Calculated properties

We ran HSE on a substitutional copper impurity at the lead site in lead zirconate [Imma, No. 74] (on 1 of 8 sublattice sites) and found that its theoretical widest gap near the Fermi level is 2.416 eV, its theoretical gap between filled and empty levels is 0.708 eV, its net spin moment of the cell is 1 μB and its largest spin moment on one atom is 0.769 μB. We ran MEAM (force field) on Fe2 Mn1 Ni1 [P3m1, No. 156] and found that its elastic constant C44 is 43.71 GPa, its Poisson's ratio (Hill average) is 0.355, its longitudinal speed of sound in a polycrystal is 5.470 km/s, its transverse speed of sound in a polycrystal is 2.591 km/s and its elastic Debye temperature is 381.9 K.